Simulation summary

| formula | space group | case | method | remark | result |
|---|---|---|---|---|---|
| TaSi₆C₇ | R3m | N atom occupying a C lattice site (N(C)) (site 2 of 7), x_N = 4.76% | rSCAN | doubtful: the average over energy may be far from the value at the Fermi level itself, and can even change the other way | electronic density of states near the Fermi level (within about 0.4 eV) 0.126 states/eV per atom |
| L12 NbRu₃ | Pm3̄m | Al atom occupying a Nb lattice site (Al(Nb)), 1 out of 8 | HSEsol | - | electronic density of states near the Fermi level (within about 0.4 eV) 0.815 states/eV per atom |
| Cu2O3 | Fdd2 | Cd substituting for Cu, 1 in 12 | vdW-DF2 | - | computed E_gap (HOMO-LUMO) 0.000 eV |
| NbMoPt₄ | Pmmm | - | DFT-PBEsol | - | R(589 nm) 58.89 %; n(589 nm) 4.582; optical constant k at λ = 589 nm 3.664; n(193 nm) 1.347; optical constant k at λ = 193 nm 2.247 |